Computed values

[vdW-DF2] SiH2(NMe2)2 adsorbed on bare Mo(110), molecularly adsorbed at 0.89 per nm²: d_min(Si_ads-Mo_surf) = 2.62 Å